DFT results

H2S precursor or reactant on an unpassivated β-Si3N4(0001) surface, coverage 0.67 per nm², reacted: split into SH (on Si) and H (on N), 1 S-H bond opened
functional: rev-vdW-DF2//r2SCAN+rVV10
remark: not checked against measurements; the surface is metastable, as it has a lower form; other products may be lower
reactive adsorption energy from the gas (negative if exothermic): -3.11 eV